Simulation summary

| crystal | space group | case | functional | result |
|---|---|---|---|---|
| BeHfTe | Cmcm | - | r²SCAN with the coupling to phonons | Sommerfeld coefficient γ in r2SCAN 2.07 mJ/(mol K²) |
| LiBaO | P4/nmm | (110) surface | r2SCAN meta-GGA | work function 1.8 eV |